ordered PbS0.6Se0.4 [C2/m, no. 12] / PET-OMAD-S (machine-learned potential) / lowest zone-centre optic mode frequency (negative when imaginary) 36.31 cm-1
CaSb2SnO6 [R3, no. 146], applied [1-100]–[0001] shear of +0.75% / r2SCAN / lowest zone-centre optic mode frequency (negative when imaginary) 36.10 cm-1 / mean electronic dielectric constant ε_∞ 3.765 / n_∞ (orientational average) 1.940
stannite Cu2ZnGeS4 [I-42m], +1.6% uniaxial strain along [001] / HSE06 / lowest zone-centre optic mode frequency (negative when imaginary) 82.33 cm-1
BeHgCdTe3 [Imm2] / SevenNet-0 (machine-learned potential) / lowest zone-centre optic mode frequency (negative when imaginary) 26.74 cm-1
BaCa2Br6 [P-31m, no. 162], uniaxially strained by +2.4% along [0001] / HSE06 / lowest zone-centre optic mode frequency (negative when imaginary) 31.04 cm-1
SrLa2 [I4/mmm, no. 139] / PBEsol / lowest zone-centre optic mode frequency (negative when imaginary) 63.25 cm-1 / phonon contribution to the basal-plane electrical resistivity at 300 K 66.37 μΩ cm / ρ_ph(300 K) along c 237.2 μΩ cm / λ_e-ph 0.674 / electronic mean free path at T = 300 K 2.365 nm
HfNb5C3N3 [P3m1] / PBEsol / lowest zone-centre optic mode frequency (negative when imaginary) 72.83 cm-1 / phonon contribution to the basal-plane electrical resistivity at 300 K 51.45 μΩ cm / ρ_ph(300 K) along c 47.94 μΩ cm / λ_e-ph 0.419 / electronic mean free path at T = 300 K 4.735 nm
lithium niobate-type magnesium titanium trioxide / rigid-ion Morse (force field) / lowest zone-centre optic mode frequency (negative when imaginary) 210.5 cm-1
LaNiPtGa [R3m, no. 160] / r2SCAN / lowest zone-centre optic mode frequency (negative when imaginary) 79.52 cm-1
Ba2CaNbO6 [C2/m, no. 12], uniaxially strained by -4.5% along [100] / r2SCAN / lowest zone-centre optic mode frequency (negative when imaginary) 25.45 cm-1
AgHSe [Aem2] / PET-OMat-S+D3(BJ) (machine-learned potential) / lowest zone-centre optic mode frequency (negative when imaginary) 45.14 cm-1
SrAu5 [P6/mmm], on the lattice of SrPt5 / r2SCAN / lowest zone-centre optic mode frequency (negative when imaginary) 26.43 cm-1
Ga2Al3P5 [R3m] / r2SCAN / lowest zone-centre optic mode frequency (negative when imaginary) 68.71 cm-1 / mean electronic dielectric constant ε_∞ 8.100 / n_∞ (orientational average) 2.846 / extraordinary minus ordinary refractive index -0.018
Y2Sc2Si2N [I4/mmm, no. 139] / PET-OMat-S (machine-learned potential) / lowest zone-centre optic mode frequency (negative when imaginary) 110.3 cm-1
Al4B2As3Sb3 [P3m1, no. 156] / PBEsol / lowest zone-centre optic mode frequency (negative when imaginary) 31.02 cm-1
Nb3Au2 [I4/mmm, no. 139], uniaxially strained by +3% along [100] / r2SCAN / lowest zone-centre optic mode frequency (negative when imaginary) 84.70 cm-1
In3BNSb3 [R3m, no. 160] / r2SCAN / lowest zone-centre optic mode frequency (negative when imaginary) 27.74 cm-1
MgSnF6 [P312] / PET-MAD-S 1.6 (machine-learned potential) / lowest zone-centre optic mode frequency (negative when imaginary) 136.2 cm-1
PbGe3Si2N8 [R-3m] / r2SCAN / lowest zone-centre optic mode frequency (negative when imaginary) 85.13 cm-1 / Tr(κ_L)/3 at 300 K 13.93 W/(m K) / lattice contribution to the thermal conductivity normal to the c axis at 300 K 12.42 W/(m K) / lattice contribution to the c-axis thermal conductivity at 300 K 16.94 W/(m K) / average κ_L at 300 K (isotopically pure) 14.19 W/(m K)
RbScO2 [P63/mmc], +1% uniaxial strain along [1-100] / r2SCAN / lowest zone-centre optic mode frequency (negative when imaginary) 69.58 cm-1 / mean electronic dielectric constant ε_∞ 3.764 / n_∞ (orientational average) 1.940
ordered Ga2.5Al0.5NP2 [P3m1, no. 156], (11-20)-plane biaxial strain: +0.8% / PBEsol / lowest zone-centre optic mode frequency (negative when imaginary) 49.65 cm-1
HfS [I41md], -3% biaxial strain in the (001) plane / PBEsol / lowest zone-centre optic mode frequency (negative when imaginary) 130.3 cm-1
V2AgPd5 [I4/mmm, no. 139] / SevenNet-l3i5 (machine-learned potential) (remark: not the ground state) / lowest zone-centre optic mode frequency (negative when imaginary) -38.60 cm-1
MoSi2-type Ti2Pd, uniaxially strained by -0.75% along [100] / EAM (force field) / lowest zone-centre optic mode frequency (negative when imaginary) 182.9 cm-1